First-principles data

compound  symmetry  functional  reflectivity for light of wavelength 450 nm [%]  reflectivity for light of wavelength 550 nm [%]  reflectivity for light of wavelength 633 nm [%]  reflectivity for light of wavelength 650 nm [%]
CoNi2InB  P4/mmm  r²SCAN  44  45  51  52